Task: estimate the LC-ωPBE-D3(BJ)/SMD//B3LYP-D4 result for Ge–O bond cleavage in Ge(OGeH₃)(OH)₂-OGeH₃ (a cluster model of GeO₂) by HF₂⁻ in aqueous solution (associative attack at 1 molar etchant, with 3 more water molecules included explicitly) (remark: this method missed its lab check; the change with temperature is unreliable).
Answer: log10 of the Eyring rate per bond in s⁻¹ (80 °C, 1 mol/L of etchant) 5.3

Task: estimate the transition-state theory on r²SCAN+rVV10 result for the etch step (*Ge)GeH2F → *GeH + GeHF(g) (GeHF leaving) on Ge(111), with one H on each top Ge atom (1.25 nm² cell) (remark: this method missed its lab check on barriers; the products lie above the transition state).
Answer: log10 of the rate constant of crossing the barrier in s⁻¹ (25 °C) -13.4, log10 of the rate constant of crossing the barrier in s⁻¹ (250 °C) -2.1 and log10 of the rate constant of crossing the barrier in s⁻¹ (600 °C) 4.0

Task: estimate the r2SCAN result for Cd diffusion by exchange with a vacancy in zirconium nitride [No. 225] (replacing zirconium, with a zirconium-site vacancy as its partner).
Answer: Bader charge of Cd (at the transition state) 0.93 e, magnetic moment of Cd (at the transition state) 0 μB, relaxation volume (at the transition state) 6.5 Å³, shortest Cd-N distance (at the transition state) 2.20 Å and shortest Cd-Zr distance (at the transition state) 2.68 Å

Task: estimate the r²SCAN+rVV10//rev-vdW-DF2 result for the reaction Ir(EtCp)(chd)* → Ir(cyclo[CH2CHCHCHCHCH])(EtCp)* + H* on Ir(211) precovered with 7.7 CO per nm² (1.82 nm² cell, chd: 1,3-cyclohexadiene) (remark: the same calculation in rev-vdW-DF2 missed its lab check on clean surfaces' barriers; an adsorbate's ring lies on the surface, and has nearly left its metal).
Answer: activation barrier from the adsorbed reactant 0.42 eV